[phonons at Γ and the response to a field (r2SCAN)] Au4GeO4 in P4_2/n, no. 86: low-frequency dielectric constant used as input to AMSET = 8.7, effective polar phonon energy = 48 meV
[r²SCAN] vanadium monoarsenide in Cmcm, no. 63: formation energy per atom = -0.66 eV/atom
[strained cells' levels (r2SCAN, without spin-orbit coupling)] chalcopyrite MgSb2Sn: electron DP constant = 4.4 eV
[HSE06 with spin-orbit coupling where it matters, at 300 K] As4Si2Sr3 in C2/c, no. 15: n-type DOS effective mass md* at the HSE06 level = 0.61 mₑ
[r2SCAN, quasi-harmonic to first order] CaRuRhSi2 in I-4m2: mean linear thermal expansion coefficient at 300 K from r2SCAN = 8.4 10⁻⁶/K, linear thermal expansivity α averaged from 300 K to 1000 K using the r2SCAN meta-GGA = 9.1 10⁻⁶/K, mode-averaged Grüneisen parameter at 300 K calculated with the r²SCAN functional = 1.39, thermal pressure coefficient αK_T at 300 K calculated with r²SCAN = 3.06 MPa/K
[r2SCAN+rVV10] stannite Cu2HgSnTe4: magnetization M = 0.00 μ_B/atom
[r²SCAN] C4HfNb5 in C2/m, no. 12: formation energy per atom = -0.65 eV/atom
[r²SCAN] Ta3AlC in Cmcm, (011) surface: E_surf = 2.77 J m-2
[HSE] SrCaCd2O4 in Cmmm: theoretical Eg = 1.54 eV
[r²SCAN] B2V3 in P4/mbm, no. 127, (211) facet: E_surf = 3.69 J m-2
[AMSET without the carriers' screening of phonons (r2SCAN's bands fitted to HSE06's, with spin-orbit coupling)] IrSbTe in P2_13, no. 198: fraction of electron scattering due to polar phonons in the pure crystal at 600 K = 98 %, ratio of the maximum n-type power factor along the best axis to the worst-axis power factor at the same carrier concentration (AMSET, 600 K) = 1.0, AMSET power factor at 600 K and optimal electron doping along the most favourable axis = 26.4 μW/(cm K²), AMSET n-type conductivity at 600 K for n = 10¹⁹ cm⁻³ = 54 S/cm, μn from AMSET at 600 K and 10¹⁹ electrons/cm³ = 34 cm2/V·s
[r²SCAN] InOTi3 in Pm-3m, no. 221: ρ_calc = 6.14 g/cm^3, energy relative to competing phases = 52 meV/atom, cohesive energy = 5.10 eV/atom, electronic density of states at the Fermi level N(EF) = 0.64 per eV per atom
[r2SCANh] O11SrZr5 in P2_1/c, no. 14: theoretical min. direct gap = 5.79 eV, bandgap calculated with spin–orbit coupling (SOC) = 5.79 eV, ρ_calc = 4.83 g/cm^3, energy relative to competing phases = 107 meV/atom
[HSE] AlSSi in R-3m, no. 166: theoretical Eg = 1.56 eV
[HSE] Au3O6Pb in R-3, no. 148: theoretical min. direct gap = 0.67 eV
[an independent-particle absorption spectrum (r2SCAN+rVV10, shifted to G0W0's gap)] Ag2BeS4Si in I-4, no. 82, gap: G0W0, wavelength: 248, thickness: 500: theoretical blueshift of the optical absorption onset from the electronic band gap = 0.31 eV, n at 248 nm = 3.09, double refraction for 248 nm light = 0.195